| compound | symmetry | system | method | remark | result |
|---|---|---|---|---|---|
| In-Ga-Zn oxide (amorphous, 1:4:1 metal atomic ratio) | - | O atom (bonded to 3 Ga; 2.75 Å from the defect) at an O vacancy holding one H (charge -1; as H on metal; the missing O was bonded to 1 In and 2 Ga; nearest metals In at 1.8 Å, Ga at 1.8 Å, Ga at 2.4 Å, Ga at 3.2 Å and Ga at 3.3 Å) | HSE06 on r2SCAN geometries | such values missed their lab check; a learned potential made the glass; metals trap two of the electrons, and in HSE06 such forms are almost never as stable as charge +1 | electric quadrupole coupling constant C_Q of the O-17 nucleus 5.23 MHz |
| gas-phase ion-pair formation e⁻ + Fe(C6H6)(C4H6) → Fe(C6H6)⁻ + 1,3-C4H6⁺ + e⁻ | - | ligand: butadiene | r2SCAN-D4//ωB97X-D3(BJ) | not checked against measurements; the double hybrid and the other functionals disagree; a ground state's spin is unsure | thermochemical threshold at 0 K 10.73 eV |
| N on O's site near the interface of amorphous Al2O3 on amorphous In3GaZn2O8 | - | 2.4 Å into the amorphous In3GaZn2O8 from interface 1 | r2SCAN | one site in one model; one charge is only metastable; the glass itself may hold the carrier; includes a wider rearrangement of the stack; the same calculation in HSE06 missed its lab check | trap energy ET − EV for the +2/+1 transition, with respect to the a-In3GaZn2O8 valence band 1.32 eV |
| gaseous Al(C2H5)(NH2)2 | - | - | ωB97X-D3(BJ) | - | electric dipole moment 0.53 D |
| IrSi | Pnma, No. 62 | Br bound to the Si vacancy, Br next to 6 Ir and 4 Si | r2SCAN | - | smallest ħω of the three localized Br modes in a rigid host lattice 19 meV; energy quantum of the second-highest of the three localised bromine vibrations with the host held fixed 20 meV; highest Br vibrational frequency ħω in the rigid-lattice approximation 23 meV |
| AlN(0001), with three F for every four top Al atoms, after adsorbing 4.0 HF per nm² | - | 1.00 nm² cell | r2SCAN+rVV10 | a rebuilt layer, which a real surface needn't reach; the polar slab has an unscreened field | Bader charge before modification (mean), lifted surface Al bonded to 3 added F 2.52 e; average Bader charge after modification on lifted surface Al bonded to 3 added F 2.64 e; mean length of the intact back bonds to F before the modification (lifted surface Al bonded to 3 F of the added atoms) 2.103 Å; mean length of the intact back bonds to F after the modification (lifted surface Al bonded to 3 F of the added atoms) 1.864 Å |
| MoO2I2* → MoOI2* + O* on Mo(321) precovered with 12.6 NH/nm² | - | 1.11 nm² cell | RPBE//rev-vdW-DF2 | it may split as it lands; the barrier may be too high, as the path starts above the reactants' lowest state; the layer rearranges into a higher form than its reference, and a lower one may exist | reaction barrier measured from the adsorbed reactant 1.30 eV |
| baddeleyite (ZrO2) | - | Mn atom occupying a Zr lattice site (Mn_Zr), charge -1, spin 2, about C1 symmetry, nucleus: O with 3 Zr at 2.09 to 2.19 Å and 1 Mn at 2.28 Å, 2.28 Å from the atom with the most spin | HSE06 | - | PAW-sphere p spin population of the atom 0.028 electrons |
| diamond-cubic Ge | Fd-3m | B on Ge's site next to interstitial Li, at the measured lattice, charge 0, C3v symmetry | RPBE | may depend on the cell's size and k-points | bond length r(Li–B) in the defect centre 2.298 Å; mean separation of the defect's boron atom from 4 neighbouring germanium atoms 2.174 Å |
| 4H-SiC | P63mc, No. 186 | complex formed by a vanadium atom occupying a Si lattice site and a vacancy on the C sublattice, 4H polytype, charge 0, spin 1/2, on the hexagonal site of C and the hexagonal site of Si, about Cs symmetry, nucleus: V with 3 C at 2.05 Å, part of the defect and with the most spin | HSE06 | not checked against measurements | ⁵¹V quadrupolar coupling constant 3.00 MHz; EFG asymmetry parameter η 0.83 |
| first intermediate in the cleavage of the Si–Ge bond of the SiGe cluster model SiF3-Ge(GeH3)3 by HF2⁻ in water | - | 3 further explicit waters, etchant at 1 mol/L, associative path; at this point: adduct | ωB97M-V/SMD//B3LYP-D4 | - | Si–Ge(leaving group) Wiberg bond index 0.85; intrinsic atomic orbital (IAO) charge on the Si center 1.74 e; intrinsic atomic orbital (IAO) charge of the departing germanium -0.24 e |
| tetragonal (P42/nmc) HfO2 with Ba on 6.25% of the cation sites and Mo on 6.25% of the cation sites | - | stress-free, one quasi-random Hf28Ba2Mo2O64 cell | HSE06 on r2SCAN+rVV10 geometries | not checked against measurements; the tetragonal cell is distorted, and is tetragonal only on average | HOMO offset relative to the polar orthorhombic Pca2_1 phase, with levels aligned at the anions -0.14 eV; CBM relative to the polar Pca21 phase's CBM, anion-aligned 0.32 eV |
| MgO | Fm-3m | N on O's site next to interstitial H, charge +1, spin 1/2, about Cs symmetry, nucleus: O with 6 Mg at 2.10 to 2.12 Å, 2.96 Å from the atom with the most spin, mean of 2 alike | r2SCAN on HSE06 geometries | - | ¹⁷O quadrupolar coupling constant CQ 0.33 MHz; site spin magnetisation (Voronoi-cell integration) 0.015 electrons |
| reaction Ru(CH2CHCHCH2)(PhEt)* → Ru(CH2CHCHCH2)* + PhEt* on Ru(0001) precovered with 5.0 O per nm² | - | 1.59 nm² cell, PhEt: ethylbenzene | rev-vdW-DF2 | this method missed its lab check on clean surfaces' barriers | transition-state level on the energy profile, with the gas-phase reactant as zero -2.49 eV; ΔEa,app (covered − clean), with gas-phase reference states 0.78 eV |
| hydroxylated bixbyite In2O3(111) slab carrying 3.4 bridge-bonded OH per nm² | - | band of the antisymmetric Hf-Cl stretch of Cl bonded to Hf (mixed with the antisymmetric In-O stretch of OH bonded to three In; the lower in wavenumber of 2 such; one mode per cell) at the reacting site after the step O-H* + HfCl4 → O-HfCl3* + HCl, 1.8 nm² cell | PBEsol | not checked against measurements; the product may have lower forms; less sure, as it couples to atoms that were held | out-of-plane IR intensity per cell 0.8 km/mol |
| isolated N adatom on the bare Si–O–Si-reconstructed α-quartz SiO2(0001) slab | - | - | transition-state theory on PBEsol | the same calculation in r2SCAN+rVV10 missed its lab check on barriers; the adatom is metastable, as it's lower once it enters or rearranges the surface; the prefactor is assumed, and may be tenfold off; only a scale, as the barrier is under 3 kT | rate constant k_hop(25 °C) per path, easiest direction 6.2e+12 s⁻¹; rate constant k_hop(100 °C) per path, easiest direction 7.8e+12 s⁻¹; rate constant k_hop(250 °C) per path, easiest direction 1.1e+13 s⁻¹; rate constant k_hop(400 °C) per path, easiest direction 1.4e+13 s⁻¹ |